DD-PBE0 on HSE06 geometries run on HfO2 (Pca21), Ti on Hf's site next to interstitial O, charge -1, spin 1/2, about C1 symmetry, nucleus: Hf with 8 O at 2.08 to 2.46 Å, 2.09 Å from the atom with the most spin (remark: this charge is never the stable one; the electron may be partly the host's own; the isotropic part lacks core polarization) finished: A_iso(¹⁷⁷Hf) = -22.9 MHz, ¹⁷⁷Hf dipolar HFC A_dip (A∥ = A_iso + 2A_dip) = 0.83 MHz